DFT results

## amorphous InGaZnO4 of low density (5.53 g/cm³), O atom (neighbours Ga at 1.83 Å (which has 4 O), Zn at 1.90 Å (4 O), Zn at 1.92 Å (5 O); 2.51 Å from the defect) at interstitial H (charge 0; as H on metal; nearest metals Zn at 1.8 Å, Zn at 1.8 Å, Zn at 2.5 Å, Zn at 2.6 Å and Ga at 2.8 Å)
HSE06 on r2SCAN geometries results
remark: a learned potential made the glass; the structure isn't a minimum in HSE06; this form is never the stable one in HSE06
¹⁷O isotropic hfcc: -16.1 MHz
smallest-magnitude ¹⁷O A-tensor principal component: -3.8 MHz
¹⁷O hyperfine principal value (intermediate in magnitude): -4.1 MHz
largest-magnitude principal value of the ¹⁷O hyperfine tensor: -40.2 MHz